First-principles data

Task: estimate the the study of doping limits (r²SCAN+rVV10, against HSE06's band edges) result for Ga2TeS2 in Cc.
Answer: n-type doping limit below the conduction-band bottom 0.25 eV

Q: What does r2SCAN give for Ti2GeSi3 in Pmmn?
A: The calculated band gap is 0.00 eV.

Task: estimate the r2SCAN result for CoFe4SiB2 in I4/mcm.
Answer: bulk modulus 208 GPa

Task: estimate the r2SCAN result for Ca2MoO5 (calcium molybdenum oxide) in C2 (gap: HSE06, wavelength: 589, thickness: 500).
Answer: calculated Kane energy of the transition across the least direct gap 0.00 eV